Rb3InBr6 [P21/c] was studied in r2SCAN+rVV10, where its average net Bader charge per Rb atom equals 0.85 e, its average net Bader charge per In atom equals 1.56 e and its average net Bader charge per Br atom equals -0.68 e.
C₁₈H₁₂AuS₁₂ [P1̄] was studied in r2SCAN+rVV10, where its average net Bader charge per Au atom equals 0.35 e, its average net Bader charge per C atom equals -0.17 e, its average net Bader charge per H atom equals 0.04 e and its average net Bader charge per S atom equals 0.19 e.
Within r²SCAN, VAg₅O₄F₂ [Amm2] is found to have an average net Bader charge per Ag atom of 0.71 e, an average net Bader charge per V atom of 2.23 e, an average net Bader charge per O atom of -1.06 e and an average net Bader charge per F atom of -0.75 e.
Within r²SCAN, BN [F4̄3m] is found to have an average net Bader charge per B atom of 2.26 e and an average net Bader charge per N atom of -2.26 e.
Within r2SCAN+U, Ni₂NaIO₆ [R3] is found to have an average net Bader charge per Na atom of 0.88 e, an average net Bader charge per Ni atom of 1.35 e, an average net Bader charge per I atom of 3.57 e and an average net Bader charge per O atom of -1.19 e.
WCaB₄ [P6/mmm] was studied in r²SCAN, where its average net Bader charge per Ca atom equals 1.18 e, its average net Bader charge per W atom equals 1.25 e and its average net Bader charge per B atom equals -0.61 e.
AlPdRuSc [P4mm] was studied in r²SCAN, where its average net Bader charge per Sc atom equals 1.55 e, its average net Bader charge per Ru atom equals -1.90 e, its average net Bader charge per Pd atom equals -1.40 e and its average net Bader charge per Al atom equals 1.75 e.
Within r²SCAN, TbTiGe [I4/mmm] is found to have an average net Bader charge per Tb atom of 1.37 e, an average net Bader charge per Ti atom of 0.74 e and an average net Bader charge per Ge atom of -2.10 e.
ZnNi₅Te [P4/mmm] was studied in r²SCAN, where its average net Bader charge per Ni atom equals -0.06 e, its average net Bader charge per Zn atom equals 0.31 e and its average net Bader charge per Te atom equals -0.02 e.
Ga₂Co₂₁B₆ [Fm3̄m] was studied in r²SCAN, where its average net Bader charge per Co atom equals 0.09 e, its average net Bader charge per Ga atom equals 0.50 e and its average net Bader charge per B atom equals -0.47 e.
Within r²SCAN, NiMg₂ [Fddd] is found to have an average net Bader charge per Mg atom of 1.39 e and an average net Bader charge per Ni atom of -2.78 e.
Pt₄Ca₂GeAs₃ [P4̄m2] was studied in r²SCAN, where its average net Bader charge per Ca atom equals 1.47 e, its average net Bader charge per Pt atom equals -0.81 e, its average net Bader charge per Ge atom equals 0.38 e and its average net Bader charge per As atom equals -0.02 e.
Within r²SCAN, La2RhGa3 [Fmmm] is found to have an average net Bader charge per La atom of 1.49 e, an average net Bader charge per Rh atom of -1.21 e and an average net Bader charge per Ga atom of -0.59 e.
Within r2SCAN+rVV10, SnBa₃I₂ [C2/m] is found to have an average net Bader charge per Ba atom of 1.29 e, an average net Bader charge per Sn atom of -2.13 e and an average net Bader charge per I atom of -0.87 e.
VSnCu₁₃As₂S₁₆ [Cc] was studied in r²SCAN, where its average net Bader charge per Cu atom equals 0.56 e, its average net Bader charge per Sn atom equals 1.55 e, its average net Bader charge per V atom equals 1.45 e, its average net Bader charge per As atom equals 0.99 e and its average net Bader charge per S atom equals -0.76 e.
Al₂Cu₁₅La₂ [R3̄m] was studied in r²SCAN, where its average net Bader charge per La atom equals 1.48 e, its average net Bader charge per Cu atom equals -0.32 e and its average net Bader charge per Al atom equals 0.96 e.